According to HSE06, the (100) facet of Na$_{2}$Fe$_{2}$OSe$_{2}$ (No. 139) (4.0 Å film) has a maximum atom-resolved spin moment of 3.465 Bohr magnetons. According to LDA+U, SrPuO$_{4}$ (No. 166) has a maximum atom-resolved spin moment of 2.496 Bohr magnetons.